Calculated properties

crystal; case; method; remark; result
Ru at the coincidence interface of Mo(110) with Ru(0001); one solute atom per 1.05 nm², matched at 15:16 surface cells, rotated by 24.7°, Ru strained by 3% and 0.9%; r2SCAN; "not checked against measurements; an idealized interface, with no sites tried inside the Ru"; solute segregation energy to the free Mo fracture surface relative to a substitutional site in bulk Mo (negative if bound) -0.60 eV
Ni at the Mo(110)/Ti(0001) coincidence interface; A = 1.05 nm² per solute, coincidence lattice of 15:14 surface meshes, azimuthal rotation 0.4°, Ti strained by 1.4% and -0.6%; r2SCAN; "not checked against measurements; an idealized interface, with no sites tried inside the Ti; the partner has distorted; may depend strongly on the coverage; the host has moments that may be an artifact"; E_seg^FS (solute on the Ti fracture surface vs. substitutional in bulk Mo, negative if bound) -0.72 eV
Mg at the Mo(110)/TiN(001) coincidence interface; A = 0.84 nm² per solute, coincidence lattice of 12:10 surface meshes, azimuthal rotation 26.2°, TiN strained by -1.9% and -4.1%; r2SCAN; "not checked against measurements; an idealized interface, with no sites tried inside the TiN; the fracture surfaces are metastable"; solute segregation energy to the free Mo fracture surface relative to a substitutional site in bulk Mo (negative if bound) -2.01 eV
Pd in the Mo Σ17 (530)[001] symmetric tilt GB (bcc); solute coverage of one atom per 0.87 nm²; r2SCAN; not checked against measurements; FS segregation energy with the solute in its most stable site on either fracture surface, substitutional site in bulk Mo as zero (negative = bound) -2.00 eV